Calculated properties

LAK on r²SCAN geometries predicts that silicon-doped GaAlAs2 (P-4m2) containing 3.4×10²⁰ cm⁻³ of substitutional Si_Ga (3.12% of that sublattice) (ordered alloy, periodically repeated neutral dopants, lattice constants fixed at the undoped r2SCAN values, no SOC) (remark: the same calculation in HSE06 missed its lab check) has a calculated energy gap change of the dopant-free host with an equal number of excess electrons in a homogeneous neutralizing background of -0.002 eV.